With r²SCAN, we obtain for the 96 O atoms in amorphous InGaZnO4 cooled from the melt at 270 K/ps (defect-free, quenched sample 5) (remark: not checked against measurements; a learned potential made the glass) an average initial-state O 1s binding energy shift of the 14 atoms coordinated by 1 In, 1 Ga and 1 Zn relative to the overall O average of -0.13 eV, an average initial-state O 1s binding energy shift of the 6 atoms coordinated by 1 In, 1 Ga and 2 Zn relative to the overall O average of 0.37 eV and a mean initial-state 1s binding energy of the 3 O atoms bound to 1 In and 3 Zn minus that of all O atoms of -0.07 eV.